DFT results

DFT-r2SCAN predicts that TiTa2Si6 (space group C222, orthorhombic) has a ⟨V_Bader⟩(Ti) of 9.6 Å3, a ⟨V_Bader⟩(Ta) of 14.0 Å3 and a ⟨V_Bader⟩(Si) of 15.1 Å3.
DFT-r2SCAN gives EuAg2Al3 (space group P6/mmm, hexagonal) a ⟨V_Bader⟩(Eu) of 20.2 Å3, a ⟨V_Bader⟩(Ag) of 24.0 Å3 and a ⟨V_Bader⟩(Al) of 16.4 Å3.
DFT-r2SCAN gives CsKPdH2 (space group I4mm, tetragonal) a ⟨V_Bader⟩(Cs) of 38.9 Å3, a ⟨V_Bader⟩(K) of 24.1 Å3, a ⟨V_Bader⟩(Pd) of 32.1 Å3 and a ⟨V_Bader⟩(H) of 13.5 Å3.
DFT-r2SCAN gives Co5Ga3Sn2 (space group Cmcm, orthorhombic) a ⟨V_Bader⟩(Co) of 12.8 Å3, a ⟨V_Bader⟩(Ga) of 14.3 Å3 and a ⟨V_Bader⟩(Sn) of 17.9 Å3.